Computed values

[HSEsol] IrO4Pt in Cmmm: V/N = 10.4 Å^3/atom
[MACE-MPA-0 (machine-learned potential)] AlNbTi in Imm2: ΔE_f = -0.24 eV atom⁻¹
[hybrid DFT (HSE06)] MgZn4S3Se2 in R3m, +3.6% uniaxial strain along [1-100]: calculated minimum direct band gap = 2.461 eV, strain energy = 6.917 meV atom⁻¹, uniaxial normal stress (compression negative) = 2.864 GPa
[GAM] AsCaCdH in P6_3mc, +1.5% uniaxial strain along [11-20] (remark: doubtful): mean electronic dielectric constant ε_∞ = 9.333, n_avg (long-wavelength limit, mean over directions) = 3.055
[DFT-PBEsol] Ba2AuP in Fm-3m, -1.5% biaxial strain in the (111) plane: V/N = 28.4 Å^3/atom
[hybrid DFT (HSE06)] NbRb2S6Ta in Imm2 (remark: doubtful: the cells may differ in a second way, such as a distortion that only some of them made, so their differences needn't come from the stated change): V/N = 27.9 Å^3/atom
[hybrid DFT (HSE06)] Tl2YbCl4 in I4/mmm: calculated minimum direct band gap = 2.037 eV
[DFT-PBEsol] InNbO4 (indium niobate) in P2_1/c: minimum optical phonon frequency ω_min at the Γ point (imaginary modes negative) = -100.6 cm-1, mean electronic dielectric constant ε_∞ = 5.880, n_avg (long-wavelength limit, mean over directions) = 2.425
[DFT-PBEsol] Ge3Ni4Ti in Im-3m: V/N = 12.4 Å^3/atom
[r2SCAN+D3(BJ)] SeSr3Te2 in Immm: mean electronic dielectric constant ε_∞ = 5.137, n_avg (long-wavelength limit, mean over directions) = 2.266
[hybrid DFT (HSE06)] In3Al2P2Sb3 in R3m: V/N = 28.8 Å^3/atom
[MS2] Al2Ga3Sc in P-3m1: calculated electronic band gap = 0.00 eV
[WC] LiAlI4 (lithium tetraiodoaluminate) in I-4: V/N = 39.9 Å^3/atom
[DFT (r2SCAN)] Pd4Ru2Sc3Zr3 in I4/mmm, +1.6% biaxial strain in the (110) plane, other dimensions held: D(E) averaged from about 0.4 eV below to about 0.4 eV above E_F = 0.649 states/eV per atom, strain energy = 9.354 meV atom⁻¹, average in-plane stress (σ_xx + σ_yy)/2 (tensile > 0) = 4.978 GPa
[SevenNet-0 (machine-learned potential)] GaIn3P2Sb2 in R3m, +3.6% biaxial strain in the (0001) plane: strain energy = 15.07 meV atom⁻¹, average in-plane stress (σ_xx + σ_yy)/2 (tensile > 0) = 2.146 GPa
[HSE12] FeTaSe3 in P21/m (remark: not the ground state): net magnetization = 0.59 μ_B/atom
[DFT-PBEsol] AsIn4PSb2 in R3m, at 0.5 GPa: calculated electronic band gap = 0.00 eV
[DFT-PBEsol] Sr2CaIn3Bi6 in C2/m: D(E) averaged from about 0.4 eV below to about 0.4 eV above E_F = 0.457 states/eV per atom
[r2SCAN+D3(BJ)] ordered MgAs0.5P3.5 in P1, +2% biaxial strain in the (001) plane: V/N = 20.3 Å^3/atom
[DFT-PBEsol] HfWCS in P-6m2 (remark: without LO-TO splitting): highest Γ-point phonon frequency = 674 cm-1
[PBEsol+DMFT] VS2IBr in P-1: calculated electronic band gap = 0.47 eV
[DFT-PBEsol] CuInNiRh in F-43m: elastic stiffness constant C44 = 93.07 GPa, Poisson's ratio (Voigt–Reuss–Hill average) = 0.370
[DFT (LDA)] Y3Ru2Au in P4/mmm: V/N = 19.5 Å^3/atom
[DFT (r2SCAN)] HfTaAg in P4/nmm (remark: without LO-TO splitting): highest Γ-point phonon frequency = 174 cm-1